First-principles data

According to r2SCAN, LaCo3Ga2 (P6/mmm) has an imaginary dielectric function ε2 (interband only) at 0.5 eV of 60, an imaginary dielectric function ε2 (interband only) at 0.75 eV of 47, an imaginary dielectric function ε2 (interband only) at 1 eV of 35, an imaginary dielectric function ε2 (interband only) at 1.25 eV of 35, an imaginary dielectric function ε2 (interband only) at 1.5 eV of 29 and an imaginary dielectric function ε2 (interband only) at 2 eV of 22.
At the r2SCAN+U level, CaMnRuO6 (P312) shows an imaginary dielectric function ε2 (interband only) at 0.5 eV of 13, an imaginary dielectric function ε2 (interband only) at 0.75 eV of 5.2, an imaginary dielectric function ε2 (interband only) at 1 eV of 0.29, an imaginary dielectric function ε2 (interband only) at 1.25 eV of 0.03, an imaginary dielectric function ε2 (interband only) at 1.5 eV of 2.2 and an imaginary dielectric function ε2 (interband only) at 2 eV of 6.4.
At the r2SCAN+rVV10 level, Ta2PdSe4S2 (C2/m) shows an imaginary dielectric function ε2 (interband only) at 3 eV of 10 and an imaginary dielectric function ε2 (interband only) at 5 eV of 11.
At the r2SCAN level, YNi2Ga3 (P6/mmm) shows an imaginary dielectric function ε2 (interband only) at 0.5 eV of 96, an imaginary dielectric function ε2 (interband only) at 0.75 eV of 54, an imaginary dielectric function ε2 (interband only) at 1 eV of 34, an imaginary dielectric function ε2 (interband only) at 1.25 eV of 20, an imaginary dielectric function ε2 (interband only) at 1.5 eV of 16 and an imaginary dielectric function ε2 (interband only) at 2 eV of 14.
According to r2SCAN, PrTl (Pm-3m) has an imaginary dielectric function ε2 (interband only) at 0.5 eV of 23, an imaginary dielectric function ε2 (interband only) at 0.75 eV of 36, an imaginary dielectric function ε2 (interband only) at 1 eV of 50, an imaginary dielectric function ε2 (interband only) at 1.25 eV of 45, an imaginary dielectric function ε2 (interband only) at 1.5 eV of 34 and an imaginary dielectric function ε2 (interband only) at 2 eV of 25.
According to r2SCAN, MgNb2Ru3 (P4/mmm) has an imaginary dielectric function ε2 (interband only) at 0.5 eV of 43, an imaginary dielectric function ε2 (interband only) at 0.75 eV of 33, an imaginary dielectric function ε2 (interband only) at 1 eV of 31, an imaginary dielectric function ε2 (interband only) at 1.25 eV of 31, an imaginary dielectric function ε2 (interband only) at 1.5 eV of 36 and an imaginary dielectric function ε2 (interband only) at 2 eV of 32.
According to r2SCAN, Au2InAl (P2_1/m) has an imaginary dielectric function ε2 (interband only) at 3 eV of 9.6 and an imaginary dielectric function ε2 (interband only) at 5 eV of 3.8.
According to r2SCAN, Sr2GaSi3 (Pmm2) has an imaginary dielectric function ε2 (interband only) at 0.5 eV of 37, an imaginary dielectric function ε2 (interband only) at 0.75 eV of 39, an imaginary dielectric function ε2 (interband only) at 1 eV of 30, an imaginary dielectric function ε2 (interband only) at 1.25 eV of 13, an imaginary dielectric function ε2 (interband only) at 1.5 eV of 7.5 and an imaginary dielectric function ε2 (interband only) at 2 eV of 4.0.
At the r2SCAN level, LaCuAl (P-62m) shows an imaginary dielectric function ε2 (interband only) at 0.5 eV of 66, an imaginary dielectric function ε2 (interband only) at 0.75 eV of 52, an imaginary dielectric function ε2 (interband only) at 1 eV of 44, an imaginary dielectric function ε2 (interband only) at 1.25 eV of 37, an imaginary dielectric function ε2 (interband only) at 1.5 eV of 32 and an imaginary dielectric function ε2 (interband only) at 2 eV of 23.
According to r2SCAN, Sc3Zn3C (Fd-3m) has an imaginary dielectric function ε2 (interband only) at 3 eV of 11 and an imaginary dielectric function ε2 (interband only) at 5 eV of 13.
According to r2SCAN, CoRhIr2 (I4/mmm) has an imaginary dielectric function ε2 (interband only) at 0.5 eV of 117, an imaginary dielectric function ε2 (interband only) at 0.75 eV of 96, an imaginary dielectric function ε2 (interband only) at 1 eV of 76, an imaginary dielectric function ε2 (interband only) at 1.25 eV of 69, an imaginary dielectric function ε2 (interband only) at 1.5 eV of 59 and an imaginary dielectric function ε2 (interband only) at 2 eV of 44.
At the r2SCAN level, BaSrMgZn (P4mm) shows an imaginary dielectric function ε2 (interband only) at 3 eV of 5.8 and an imaginary dielectric function ε2 (interband only) at 5 eV of 2.1.
According to r2SCAN, Ti6AlC4 (Cmcm) has an imaginary dielectric function ε2 (interband only) at 3 eV of 15 and an imaginary dielectric function ε2 (interband only) at 5 eV of 10.
According to r2SCAN, LaAuGa3 (I4mm) has an imaginary dielectric function ε2 (interband only) at 0.5 eV of 35, an imaginary dielectric function ε2 (interband only) at 0.75 eV of 71, an imaginary dielectric function ε2 (interband only) at 1 eV of 36, an imaginary dielectric function ε2 (interband only) at 1.25 eV of 35, an imaginary dielectric function ε2 (interband only) at 1.5 eV of 32 and an imaginary dielectric function ε2 (interband only) at 2 eV of 25.
According to r2SCAN, CaSc2Au2 (P4/mbm) has an imaginary dielectric function ε2 (interband only) at 0.5 eV of 76, an imaginary dielectric function ε2 (interband only) at 0.75 eV of 33, an imaginary dielectric function ε2 (interband only) at 1 eV of 29, an imaginary dielectric function ε2 (interband only) at 1.25 eV of 31, an imaginary dielectric function ε2 (interband only) at 1.5 eV of 20 and an imaginary dielectric function ε2 (interband only) at 2 eV of 12.
At the r2SCAN level, Mg2Pt3Ga2 (R-3m) shows an imaginary dielectric function ε2 (interband only) at 3 eV of 8.8 and an imaginary dielectric function ε2 (interband only) at 5 eV of 6.2.
According to r2SCAN, Ba3CaPd8 (R3m) has an imaginary dielectric function ε2 (interband only) at 0.5 eV of 23, an imaginary dielectric function ε2 (interband only) at 0.75 eV of 20, an imaginary dielectric function ε2 (interband only) at 1 eV of 17, an imaginary dielectric function ε2 (interband only) at 1.25 eV of 21, an imaginary dielectric function ε2 (interband only) at 1.5 eV of 25 and an imaginary dielectric function ε2 (interband only) at 2 eV of 22.
At the r2SCAN level, La2Ru2B2C (C2/m) shows an imaginary dielectric function ε2 (interband only) at 3 eV of 13 and an imaginary dielectric function ε2 (interband only) at 5 eV of 8.1.
According to r2SCAN, SrPtGe2 (R-3m) has an imaginary dielectric function ε2 (interband only) at 3 eV of 7.7 and an imaginary dielectric function ε2 (interband only) at 5 eV of 8.6.
At the r2SCAN+rVV10 level, Sr4Ni (Cmce) shows an imaginary dielectric function ε2 (interband only) at 3 eV of 2.9 and an imaginary dielectric function ε2 (interband only) at 5 eV of 1.2.
According to r2SCAN, Mg6GaBi (Amm2) has an imaginary dielectric function ε2 (interband only) at 0.5 eV of 146, an imaginary dielectric function ε2 (interband only) at 0.75 eV of 89, an imaginary dielectric function ε2 (interband only) at 1 eV of 74, an imaginary dielectric function ε2 (interband only) at 1.25 eV of 52, an imaginary dielectric function ε2 (interband only) at 1.5 eV of 35 and an imaginary dielectric function ε2 (interband only) at 2 eV of 26.
At the r2SCAN level, Cr3Pt (Pm-3n) shows an imaginary dielectric function ε2 (interband only) at 3 eV of 21 and an imaginary dielectric function ε2 (interband only) at 5 eV of 11.
At the r2SCAN+rVV10 level, LaCuSb2 (P4/nmm) shows an imaginary dielectric function ε2 (interband only) at 3 eV of 18 and an imaginary dielectric function ε2 (interband only) at 5 eV of 8.2.
At the r2SCAN level, Sc2PtAs (Amm2) shows an imaginary dielectric function ε2 (interband only) at 0.5 eV of 14, an imaginary dielectric function ε2 (interband only) at 0.75 eV of 19, an imaginary dielectric function ε2 (interband only) at 1 eV of 12, an imaginary dielectric function ε2 (interband only) at 1.25 eV of 12, an imaginary dielectric function ε2 (interband only) at 1.5 eV of 16 and an imaginary dielectric function ε2 (interband only) at 2 eV of 16.
At the r2SCAN level, Hf4MnCu (P4/mmm) shows an imaginary dielectric function ε2 (interband only) at 3 eV of 16 and an imaginary dielectric function ε2 (interband only) at 5 eV of 9.4.
According to r2SCAN, LaMgPt2Ga (I-4m2) has an imaginary dielectric function ε2 (interband only) at 3 eV of 13 and an imaginary dielectric function ε2 (interband only) at 5 eV of 6.9.
At the r2SCAN level, PdAl6Si2 (P-62m) shows an imaginary dielectric function ε2 (interband only) at 0.5 eV of 58, an imaginary dielectric function ε2 (interband only) at 0.75 eV of 50, an imaginary dielectric function ε2 (interband only) at 1 eV of 40, an imaginary dielectric function ε2 (interband only) at 1.25 eV of 38, an imaginary dielectric function ε2 (interband only) at 1.5 eV of 44 and an imaginary dielectric function ε2 (interband only) at 2 eV of 51.
At the r2SCAN+rVV10 level, Ba2AgAuAs2 (P-6m2) shows an imaginary dielectric function ε2 (interband only) at 0.5 eV of 7.0, an imaginary dielectric function ε2 (interband only) at 0.75 eV of 6.8, an imaginary dielectric function ε2 (interband only) at 1 eV of 5.2, an imaginary dielectric function ε2 (interband only) at 1.25 eV of 4.5, an imaginary dielectric function ε2 (interband only) at 1.5 eV of 6.4 and an imaginary dielectric function ε2 (interband only) at 2 eV of 11.
According to r2SCAN, Ca5Au4Zn (P4/mmm) has an imaginary dielectric function ε2 (interband only) at 3 eV of 6.1 and an imaginary dielectric function ε2 (interband only) at 5 eV of 5.2.
According to r2SCAN, Ca2MgBiN (P4/mmm) has an imaginary dielectric function ε2 (interband only) at 3 eV of 12 and an imaginary dielectric function ε2 (interband only) at 5 eV of 11.
At the r2SCAN level, Ag2ZnSn (P4/mmm) shows an imaginary dielectric function ε2 (interband only) at 0.5 eV of 26, an imaginary dielectric function ε2 (interband only) at 0.75 eV of 18, an imaginary dielectric function ε2 (interband only) at 1 eV of 26, an imaginary dielectric function ε2 (interband only) at 1.25 eV of 28, an imaginary dielectric function ε2 (interband only) at 1.5 eV of 19 and an imaginary dielectric function ε2 (interband only) at 2 eV of 15.
According to r2SCAN, ScZr2Ni3 (P4/mmm) has an imaginary dielectric function ε2 (interband only) at 3 eV of 14 and an imaginary dielectric function ε2 (interband only) at 5 eV of 12.